Calculations on cubic Tl6AlGaPtO8 (space group F-43m) with MACE-MPA-0 (machine-learned potential) yield a bulk modulus B of 76 GPa.
Calculations on cubic Rb2TaBr6 (rubidium tantalum bromide) (space group Fm-3m) with BEEF-vdW yield a bulk modulus B of 11 GPa.